* ordered LiIn2Ga0.5Al0.5Sb2Te2 (P-42m), (001) surface plane: r2SCAN+rVV10 ionization potential (IP) 4.34 eV
* MgAl2O4 (I41/amd), (001) surface plane: r2SCAN meta-GGA ionization potential (IP) 5.85 eV
* Cs2Sc4O7 (C2/m), (001) surface plane: r2SCAN+rVV10 ionization potential (IP) 2.73 eV
* CoIrP4 (P21), (100) surface plane, spin-restricted: r2SCAN meta-GGA ionization potential (IP) 5.35 eV
* alpha-EuB2O4, (001) surface plane: r2SCAN meta-GGA ionization potential (IP) 1.58 eV
* CaSn2N2 (R-3m), (0001) surface plane: r2SCAN+rVV10 ionization potential (IP) 5.74 eV
* FrScTe2 (C2/c), (001) surface plane: r2SCAN meta-GGA ionization potential (IP) 5.19 eV
* Ga2O3 (R-3m), (0001) surface plane: r2SCAN+rVV10 ionization potential (IP) 8.98 eV
* cubic BaF2 (Fm-3m), (111) surface plane: r2SCAN+rVV10 ionization potential (IP) 7.66 eV
* AcNbO4 (I-4), (001) surface plane: r2SCAN+rVV10 ionization potential (IP) 6.91 eV
* Be6TeS5 (P3m1), (11-20) surface plane: r2SCAN meta-GGA ionization potential (IP) 5.12 eV
* Sr2CuPaO6 (P21/c), (11-2) surface: r2SCAN meta-GGA ionization potential (IP) 5.50 eV
* K2PdSi5S12 (P4/mbm), (100) surface plane: r2SCAN meta-GGA ionization potential (IP) 5.55 eV
* ordered Mg0.75Zn0.25S (Pmn21), (010) surface plane: r2SCAN meta-GGA ionization potential (IP) 6.63 eV
* KLiSiAs2 (Fddd), (001) surface plane: r2SCAN meta-GGA ionization potential (IP) 2.24 eV
* SrIn2Se4 (R-3m), (0001) surface: r2SCAN+rVV10 ionization potential (IP) 5.49 eV